{"formula": "Pd5Sn", "sg": "R32", "xc": "r2SCAN+SOC", "volume [Å³/atom]": 16}
{"formula": "tetragonal TiW3Si8", "sg": "P4/mmm", "xc": "HSE06 hybrid DFT", "density of states within about 0.4 eV of the Fermi level [states/eV per atom]": 0.169}
{"formula": "cubic CoPtSi", "sg": "F-43m", "xc": "DFT (PBEsol)", "formation energy [eV/atom]": -0.6}
{"formula": "2-MnP4", "sg": "P-1", "case": "+2% biaxial strain in the (010) plane", "xc": "PBEsol+DMFT", "largest lasting moment of a d shell in the paramagnet [μB]": 0.000, "largest instantaneous moment of a d shell [μB]": 1.683}
{"formula": "monoclinic MgAg2GeSe2Te2", "sg": "C2", "case": "using the Ag2CdGeSe2Te2 cell parameters", "xc": "DFT (PBEsol)", "remark": "doubtful: the gap is so narrow that the bands may be crossed or inverted", "calculated band gap [eV]": 0.1}
{"formula": "Li3SH", "sg": "Pm-3m", "xc": "DFT (PBEsol)", "remark": "without LO-TO splitting", "highest zone-center phonon frequency [cm-1]": 1025}
{"formula": "CrB-type YGe", "xc": "MACE-MPA-0 (machine-learned potential)", "formation energy [eV/atom]": -0.9}
{"formula": "orthorhombic AuMgRbSe2", "sg": "Cmme", "xc": "r2SCAN meta-GGA", "static dielectric constant": 10}
{"formula": "orthorhombic ZnInScMg", "sg": "Pmmm", "xc": "HSE12s", "density of states within about 0.2 eV of the Fermi level [states/eV per atom]": 0.366, "mean Fermi velocity [10⁵ m/s]": 8.088}
{"formula": "tetragonal SnLaN", "sg": "P4/nmm", "case": "using the LaSnO cell parameters", "xc": "HISS+SOC", "calculated band gap [eV]": 0.0}
{"formula": "NaLiSn2Br6", "sg": "R3", "case": "on the lattice of NaLiSn2Cl6", "xc": "PET-MAD-S 1.6 (machine-learned potential)", "remark": "without LO-TO splitting", "highest zone-center phonon frequency [cm-1]": 252}
{"formula": "orthorhombic AlGa3AsSb3", "sg": "Pmm2", "case": "under biaxial strain of +2.4% in the (100) plane, other dimensions fixed", "xc": "DFT (PBEsol)", "energy relative to the unstrained cell [meV/atom]": 11.73, "mean in-plane stress, positive in tension [GPa]": 2.667}